First-principles data

amorphous oxide with a metal composition of In:Ga:Zn = 2:1:2, O atom (neighbours Ga at 1.87 Å (which has 4 O), In at 2.06 Å (4 O), In at 2.09 Å (5 O)), defect-free quenched configuration #7, spectral broadening 1 eV, measured ZnO peak used as the energy calibration standard by r2SCAN with half a core hole (remark: not checked against measurements; a learned potential made the glass) → peak cross-section of the O K-edge absorption (1st of 2 peaks) 0.81 Mb, peak cross-section of the O K-edge absorption (2nd of 2 peaks) 1.14 Mb
substitutional Mn on the Si site at the CSL interface of B20-type CoSi(001) against O-terminated α-quartz SiO₂(0001), 1 solute per 1.54 nm², 8:7 surface unit cell match, twist angle 0°, SiO₂ strain 2.9% and 1.8% by r²SCAN (remark: not checked against measurements; an idealized interface, with no sites tried inside the SiO2; the partner has distorted; r2SCAN probably overstates its magnetism; the host has moments that may be an artifact; the interface was relaxed in a higher electronic state) → segregation energy from a substitutional site in bulk CoSi (negative if bound) (most stable site) -1.38 eV